First-principles data

Crystal; Space group; Method; ΔHf [eV atom⁻¹]
HgZn3SSe3; Cm, no. 8; DFT-LDA; -0.5